Computed values

## Pd3Sb2 (Ibam, #72)
MACE-MPA-0 (machine-learned potential) results
formation energy from the elements: -0.44 eV/atom

## (100) K2O4OsRb surface (I-4m2, #119), 6.3 Å thick layer
r2SCAN meta-GGA results
mean nearest-neighbour distance: 2.142 angstrom
film thickness measured between the outermost atomic centers: 4.913 angstrom
closest atom–atom distance: 1.789 angstrom

## (101) ordered LaGa0.8Al0.2 surface (P4/mmm, #123), 14.6 Å thick layer
r2SCAN+SOC results
remark: doubtful: it includes the strain energy of another functional's geometry
surface energy per unit area: 1.11 J/m2

## LaScNi2Sn2 (P-3m1)
MACE-MPA-0 (machine-learned potential) results
formation energy from the elements: -0.68 eV/atom